Calculated properties

Q: What does r2SCAN give for Ga4Sn [I4/mmm]?
A: The number of electrons in occupied 4s states per Ga atom is 1.1, the band center ε_4s − E$_F$ of occupied Ga states is -6.14 eV, the number of electrons in occupied 4p states per Ga atom is 2.0, the band center ε_4p − E$_F$ of occupied Ga states is -4.18 eV, the number of electrons in occupied 5s states per Sn atom is 1.7 and the band center ε_5s − E$_F$ of occupied Sn states is -6.10 eV.

Task: estimate the r2SCAN result for La3AgAl [C2/m].
Answer: smallest aluminum–aluminum separation d$_{min}$ 2.73 Å, distance between the nearest lanthanum and silver atoms 3.11 Å and distance between the nearest lanthanum and aluminum atoms 3.12 Å

Task: estimate the r2SCAN result for LiNbRuSn [F-43m].
Answer: E$_{form}$ -0.43 eV per atom

Q: What does r2SCAN give for Sc$_3$Pt$_5$ [#65]?
A: The elastic tensor component C$_{11}$ is 222 GPa, the elastic tensor component C$_{12}$ is 163 GPa, the elastic tensor component C$_{13}$ is 167 GPa, the elastic tensor component C$_{22}$ is 245 GPa, the elastic tensor component C$_{23}$ is 112 GPa and the elastic tensor component C$_{33}$ is 211 GPa.

Task: estimate the HSE06 result for V2Se3S [P-6m2].
Answer: computed energy gap 0.00 eV

Q: What does r2SCAN give for ScGaAl [#71]?
A: The bare Drude plasma energy is 4.40 eV, the minimum unscreened plasma energy over polarizations is 3.74 eV, the first (lowest) plasmon energy is 15.01 eV, the total solar absorptance of an opaque surface is 43 %, the luminous transmittance of a 10 nm thick film is 24 % and the spectral extent of optical hyperbolicity is 0.00 eV.

Q: What does r2SCAN give for VW$_2$Mo$_5$ [#139]?
A: The worst-axis ρ$_{0λ}$ is 7.80 ×10⁻¹⁶ Ω m².

Q: What does r2SCAN+rVV10 give for silver chromium thiophosphate [#13]?
A: The effective mass of electrons is 5.30 m_0.

Q: What does r2SCAN+rVV10 give for Lu$_2$Te$_5$O$_{13}$ [#2]?
A: The m*$_h$ (5° off [101]) is 1.2 m_0, the hole mass 5° off the (010) normal is 3.5 m_0 and the m*$_h$ (24° off [10$\bar{1}$]) is 5.5 m_0.

Task: estimate the r2SCAN result for Ca$_3$NiC$_4$ [#12].
Answer: E$_{form}$ -0.20 eV per atom

Q: What does r2SCAN give for Sc$_8$Ni$_2$Ir [#12]?
A: The plasma frequency ω$_p$ is 1.82 eV, the rms band velocity at the Fermi level is 1.77 ×10⁵ m/s, the ρλ is 29.1 ×10⁻¹⁶ Ω m², the lowest plasma frequency ω$_p$ is 1.31 eV, the Drude plasma energy (maximum over directions) is 2.28 eV and the resistivity–mean free path product along the best axis is 18.9 ×10⁻¹⁶ Ω m².

Q: What does r2SCAN+rVV10 give for Sr3PbBr8 [C222]?
A: The energy above the convex hull is 78 meV/atom, the atomisation energy per atom is 3.74 eV per atom, the calculated density is 3.89 g cm⁻³ and the E$_{form}$ (SOC) is -1.977 eV per atom.